First-principles data

Task: estimate the r2SCAN result for BaCaMg4Sb4 in Cmmm.
Answer: formation energy -0.79 eV/atom

Q: What does PBEsol+DMFT give for Ag2TiCl6 in R-3?
A: The largest lasting moment of a d shell in the paramagnet is 0.000 μB and the largest instantaneous moment of a d shell is 1.288 μB.

Task: estimate the MS-B86bl result for orthorhombic Co3Pt2PdNi2 in Pmmm.
Answer: net magnetic moment 1.08 μB/atom

Task: estimate the PBEsol result for Ga2Al4Sb5As in Cm.
Answer: hole mass (harmonic mean over directions) 0.135 m_e